Computed values

[r²SCAN+rVV10] bare Si(100), with buckled dimers (p(2×2)), band of the Hf-Cl stretch of Cl bonded to Hf (mixed with the motion of the slab's own bonds; the lower in wavenumber of 2 such; one mode per cell) at the reacting site after the step HfCl4 → HfCl3* + Cl*, 1.2 nm² cell (remark: the product may have lower forms; less sure, as it couples to atoms that were held): ν̃_harm = 326 cm⁻¹